tetragonal Zn$_{2}$TeSe (No. 122) | r2SCAN+rVV10 | volume per atom: 25.1 Å3/atom
tetragonal SmCoSi (No. 129) | r2SCAN meta-GGA | volume per atom: 18.4 Å3/atom
tetragonal NiBSb$_{2}$ (No. 115) | r2SCAN+rVV10 | volume per atom: 18.1 Å3/atom
rhombohedral Li$_{2}$In$_{3}$Bi$_{3}$ (No. 160) | r2SCAN meta-GGA | volume per atom: 31.9 Å3/atom